Simulation summary

rev-vdW-DF2 run on the reaction CH3OH* → CH2OH* + H* on Mo(321) precovered with 1.2 PhEt per nm², 1.67 nm² cell, PhEt: ethylbenzene (remark: this method missed its lab check on clean surfaces' barriers; the clean surface's cell may differ in width) finished: energy of the transition state less that on the clean surface, both relative to the gas = 0.13 eV
RPBE//rev-vdW-DF2 run on Ru(CH2CHCHCH2)(CO)3_ads → Ru(CH2CHCHCH2)(CO)2_ads + CO_ads on the Ru(0001) slab (areal density of preadsorbed CO = 7.5 nm⁻²), 1.59 nm² cell (remark: the saddle has no imaginary mode on a rigid slab; it binds differently on the clean surface; the top lies below the separated reactants or products) finished: energy of the transition state less that on the clean surface, both relative to the gas = 1.67 eV
RPBE//rev-vdW-DF2 run on dissociation of Ir(acac)3* into Ir(acac)2* and acac* on Ir(111) with 11.2 preadsorbed Al atoms per nm², 1.61 nm² cell, acac: acetylacetonate (remark: the surface itself rearranges; the layer rearranges into a higher form than its reference, and a lower one may exist; the search may have missed a lower arrangement of the layer; the clean surface was searched harder than the layer; DFT didn't follow the whole path; the clean surface's value is doubtful; it binds differently on the clean surface) finished: energy of the transition state less that on the clean surface, both relative to the gas = -2.00 eV
rev-vdW-DF2 run on splitting of surface-bound HCHO into surface-bound HCO and one hydrogen adatom on rhodium (111) precovered with methylcyclopentadienyl at an areal density of 1.9 nm⁻², 1.57 nm² cell (remark: this method missed its lab check on clean surfaces' barriers; the clean surface's cell may differ in width) finished: energy of the transition state less that on the clean surface, both relative to the gas = -0.03 eV
RPBE//rev-vdW-DF2 run on reaction Ti(N(CH3)2)4* → Ti(CH3NCH2)(N(CH3)2)3* + H* on Si-terminated C54-TiSi2(111) precovered with 5.5 I per nm², 1.82 nm² cell (remark: the barrier may be too high, as the path starts above the reactants' lowest state; it binds differently on the clean surface) finished: energy of the transition state less that on the clean surface, both relative to the gas = 0.14 eV
r²SCAN+rVV10//rev-vdW-DF2 run on the reaction MoOCl4* → MoCl4* + O* on Si-terminated Mo3Si(110) precovered with 7.4 Cl per nm², 1.35 nm² cell (remark: the same calculation in rev-vdW-DF2 missed its lab check on clean surfaces' barriers; the layer rearranges into a higher form than its reference, and a lower one may exist; it binds differently on the clean surface) finished: energy of the transition state less that on the clean surface, both relative to the gas = 3.12 eV
r²SCAN+rVV10//rev-vdW-DF2 run on SiH2Cl2(a) → SiHCl2(a) + H(a) on Si-terminated NbSi2(10-12) predosed to a coverage of 6.5 Br atoms/nm², 1.53 nm² cell (remark: the same calculation in rev-vdW-DF2 missed its lab check on clean surfaces' barriers; the surface itself rearranges; the layer rearranges into a higher form than its reference, and a lower one may exist; it binds differently on the clean surface) finished: energy of the transition state less that on the clean surface, both relative to the gas = 1.85 eV
rev-vdW-DF2 run on reaction Si2H6* → 2 SiH3* on Ni/Si-terminated NiSi(111) precovered with 1.3 iPr-amd per nm², 1.54 nm² cell, iPr-amd: N,N'-diisopropylacetamidinate (remark: this method missed its lab check on clean surfaces' barriers; it binds differently on the clean surface; the clean surface's cell may differ in width) finished: energy of the transition state less that on the clean surface, both relative to the gas = 0.03 eV
RPBE//rev-vdW-DF2 run on Si2H6* → SiH3SiH2* + H* on Co/Si-terminated CoSi(100) with 3.2 Me-amd per nm², 1.56 nm² cell, Me-amd: N,N'-dimethylacetamidinate (remark: the layer has a lower arrangement that the search missed; the clean surface's cell may differ in width) finished: energy of the transition state less that on the clean surface, both relative to the gas = 2.26 eV
rev-vdW-DF2 run on reaction Ru(chd)(CO)3* → Ru(cyclo[CH2CHCHCHCHCH])(CO)3* + H* on Al-terminated RuAl(100) precovered with 1.9 CH3CH(CH2)CH3 per nm², 1.61 nm² cell, chd: 1,3-cyclohexadiene (remark: this method missed its lab check on clean surfaces' barriers; it binds differently on the clean surface) finished: energy of the transition state less that on the clean surface, both relative to the gas = 0.23 eV
r²SCAN+rVV10//rev-vdW-DF2 run on Al(CH3)2Cl* dissociation to Al(CH3)2* + Cl* over I-precovered (6.8 nm⁻²), Al-terminated θ-CuAl2(001), 1.46 nm² cell (remark: the same calculation in rev-vdW-DF2 missed its lab check on clean surfaces' barriers; the saddle has no imaginary mode on a rigid slab; the surface itself rearranges; it binds differently on the clean surface) finished: energy of the transition state less that on the clean surface, both relative to the gas = 1.10 eV
RPBE//rev-vdW-DF2 run on surface step Si2H6* + Cl* → SiH3SiH2* + HCl* on the Si-terminated (112) surface of tetragonal MoSi2 with 8.1 pre-adsorbed Cl per nm², 1.24 nm² cell (remark: the layer has a lower arrangement that the search missed; the barrier may be too high, as the path starts above the reactants' lowest state; the surface itself rearranges; the layer rearranges into a higher form than its reference, and a lower one may exist; may include a further rebuilding of the surface) finished: energy of the transition state less that on the clean surface, both relative to the gas = 2.59 eV
RPBE//rev-vdW-DF2 run on reaction NiCp(NO)* → Ni(cyclo[CCHCHCHCH])(NO)* + H* on Ni-terminated δ-Ni2Si(100) (axes b < a < c) precovered with 13.4 Si per nm², 1.05 nm² cell (remark: the surface itself rearranges; it binds differently on the clean surface) finished: energy of the transition state less that on the clean surface, both relative to the gas = 0.78 eV